Hg_Na in NaIO₂F₂ [Cmcm] (1 of 4 replaced) was studied in HSE06 (remark: doubtful), where its net spin moment of the cell equals 1 μB.
P substituting for S (next to 3 Ge) in SnGeS4 [P-3m1] (1 in 16) was studied in r2SCAN, where its net spin moment of the cell equals 0.994 μB and its largest spin moment on one atom equals 0.280 μB.
Te_P in Al₃NPAs [P3m1] (1 of 4 replaced) was studied in PBE (remark: doubtful), where its net spin moment of the cell equals 0.083 μB and its largest spin moment on one atom equals 0.008 μB.
Within LDA, P_S (6-fold site) in a sheet of GeBi₂S₂Te₂ (1 of 8 replaced) (remark: doubtful) is found to have a net spin moment of the cell of 0.000 μB and a largest spin moment on one atom of 0.000 μB.
Within PBEsol, B_Si (site 2 of 2) in α-Si₃N₄ (1 of 12 replaced) (remark: doubtful) is found to have a net spin moment of the cell of 0.476 μB and a largest spin moment on one atom of 0.059 μB.
Cd_Co in spherocobaltite (CoCO₃) (1 of 8 replaced) was studied in LDA+U (remark: not the ground state), where its net spin moment of the cell equals 21 μB and its largest spin moment on one atom equals 2.665 μB.
B_Si (site 2 of 3) in wollastonite (CaSiO₃) [P1̄] (1 of 6 replaced) was studied in LDA, where its net spin moment of the cell equals 1 μB and its largest spin moment on one atom equals 0.466 μB.
Within mBJ, Ge substituting for Ga in GaAlO3 [R32] (25% Ge) is found to have a net spin moment of the cell of 1 μB and a largest spin moment on one atom of 0.458 μB.